- OH-terminated a-WO$_{3}$ (4.1 OH/nm²) as a model for tungsten native oxide, reaction C5H13O3Si* + H* → C5H14O3Si at a full inhibitor layer of trimethoxy(propyl)silane (bound by Si(nPr)(OMe)3 + H* → SiC5H13O2* + CH4O; 2.0 per nm²), 1.46 nm² cell: transition-state theory on ωB97M-V//r2SCAN+rVV10 (remark: r2SCAN+rVV10 missed its lab check on layers' densities and losses; one patch of a glass that a learned potential made; other bonds change too; the reference surface relaxed to a lower form) −k$_{B}$ d ln k$_{des}$/d(1/T) of the gaseous product at 250 °C 1.82 eV, log10 k$_{des}$ (k$_{des}$ in s⁻¹) for the gaseous product at 250 °C 2.9
- bare TiN(100), reaction [C2H5S]* + Ru(EtCp)2 → EtCp* + [C2H5S]Ru(EtCp) (Ru(EtCp)2 = bis(ethylcyclopentadienyl)ruthenium) at a full inhibitor layer of diethyl sulfide (bound by Et2S → C2H5S* + C2H5*; 2.2 per nm²), 1.78 nm² cell, gas at 10 Pa: transition-state theory on optB88-vdW//r2SCAN+rVV10 (remark: not checked against measurements; the separated products may be too high; with estimated vibrations) −k$_{B}$ d ln k$_{des}$/d(1/T) of the gaseous product at 250 °C 2.01 eV, log10 k$_{des}$ (k$_{des}$ in s⁻¹) for the gaseous product at 250 °C -2.0